{"formula": "Fe-Ni compound Fe2Ni7", "sg": "P-31m", "xc": "OFR2", "density of states within about 0.2 eV of the Fermi level [states/eV per atom]": 0.897, "spin polarisation near the Fermi level [%]": -66.61, "largest spin moment on one atom [μB]": 2.706}
{"formula": "Ir3Te4", "sg": "R-3m", "case": "-0.8% biaxial strain in the (11-20) plane", "xc": "DFT (r2SCAN)", "density of states within about 0.2 eV of the Fermi level [states/eV per atom]": 0.861, "energy relative to the unstrained cell [meV/atom]": 0.736, "mean in-plane stress, positive in tension [GPa]": -0.706}
{"formula": "Ti-Mn-Pd compound Ti4Mn3Pd", "sg": "P4/mmm", "case": "ε_[110] = +1.6%, uniaxial", "xc": "TASK", "remark": "doubtful", "density of states within about 0.2 eV of the Fermi level [states/eV per atom]": 0.822, "spin polarisation near the Fermi level [%]": -45.76, "largest spin moment on one atom [μB]": 3.535}
{"formula": "Hf-Fe-In compound Hf2FeIn", "sg": "P4/mmm", "xc": "rSCAN", "density of states within about 0.2 eV of the Fermi level [states/eV per atom]": 0.773, "mean Fermi velocity [10⁵ m/s]": 3.367, "spin polarisation near the Fermi level [%]": 9.39, "largest spin moment on one atom [μB]": 1.229}
{"formula": "Hf3Fe2Cu", "sg": "P4/mmm", "xc": "DFT-LDA", "density of states within about 0.2 eV of the Fermi level [states/eV per atom]": 0.636}
{"formula": "Co-Ag-Ti-Al compound CoAg3Ti3Al", "sg": "C222", "xc": "DFT (r2SCAN)", "density of states within about 0.2 eV of the Fermi level [states/eV per atom]": 0.696, "spin polarisation near the Fermi level [%]": 12.49, "largest spin moment on one atom [μB]": 1.389}
{"formula": "SnGa2GeP4", "sg": "Fmm2", "xc": "DFT-LDA", "density of states within about 0.2 eV of the Fermi level [states/eV per atom]": 0.261}
{"formula": "S", "sg": "P42/mnm", "xc": "r²SCAN+D3(BJ)", "density of states within about 0.2 eV of the Fermi level [states/eV per atom]": 0.679, "mean Fermi velocity [10⁵ m/s]": 4.337}